DFT results

Within DFT-HSE06, substitutional F at the O site in low-density amorphous InGaZnO4 (ρ = 4.75 g/cm³) (at an O site originally bonded to Ga at 1.84 Å, Ga at 2.02 Å, In at 2.25 Å, Zn at 2.35 Å) (remark: a learned potential made the glass; not checked against measurements; one site in one model) is found to have a Fermi level, counted upwards from the conduction band minimum, at which the ion takes two electrons and parts into a neutral O vacancy and a distant ion (charge +1) of 0.46 eV.
the F-for-O substitution in amorphous Ga-Zn oxide with 1 Ga to every 5 Zn (at an O site originally bonded to Ga at 1.81 Å, Zn at 1.86 Å, Zn at 1.92 Å) was studied in HSE06 (relaxed in HSE06) (remark: a learned potential made the glass; not checked against measurements; one site in one model), where its Fermi level, counted upwards from the conduction band minimum, at which the ion takes two electrons and parts into a neutral O vacancy and a distant ion (charge +1) equals 0.08 eV.
Within DD-PBE0, the Cl-for-O substitution in amorphous In-Zn oxide with 1 In to every 5 Zn (at an O site originally bonded to Zn at 2.00 Å, Zn at 2.11 Å, In at 2.15 Å, In at 2.21 Å) (remark: a learned potential made the glass; not checked against measurements; one site in one model; may include the glass's own relaxation) is found to have a Fermi level, counted upwards from the conduction band minimum, at which the ion takes two electrons and parts into a neutral O vacancy and a distant ion (charge +1) of 0.25 eV.